DFT results

Crystal & Symmetry & Case & Theory & Smallest-magnitude principal value of the ¹³C hyperfine tensor [MHz] & ¹³C hyperfine tensor eigenvalue with the second-largest absolute value [MHz] & Largest-magnitude principal component of the carbon-13 HFC tensor [MHz] & Core contribution to A_iso(¹³C) [MHz] \\
\hline
4H-SiC & P63mc & O on C's site next to interstitial F, 4H polytype, charge 0, spin 1/2, on the quasi-cubic site of C, about Cs symmetry, nucleus: C with 4 Si at 1.84 to 1.89 Å, 1.84 Å from the atom with the most spin, mean of 2 alike & HSE & 22.1 & 22.5 & 25.0 & 1.39 \\